FeZn2Al6 (#189), -0.5% isotropic strain within the (0001) plane by PBEsol → density of electronic states g(E) within roughly 0.2 eV on either side of the Fermi level 0.424 states/eV per atom, strain energy per atom 0.530 meV/atom, mean biaxial stress (tension positive) -1.021 GPa
Zr3GeP (#63) by r2SCAN → density of electronic states g(E) within roughly 0.2 eV on either side of the Fermi level 0.603 states/eV per atom, isotropic shear modulus μ (Hill approximation) 54.57 GPa, Hill Young's modulus E_H 142.8 GPa, VRH Poisson's ratio 0.308, polycrystalline longitudinal sound velocity 5.620 km s⁻¹, transverse sound velocity v_t of the polycrystalline aggregate 2.958 km s⁻¹
TaVIr10 (#44) by PET-OMat-S (machine-learned potential) → bulk elastic modulus 316 GPa
BaCa3Se4 (I4/mmm) by PET-OMAD-S (machine-learned potential) → transverse sound velocity v_t of the polycrystalline aggregate 2.578 km s⁻¹, elastic Debye temperature θ_D 279.9 K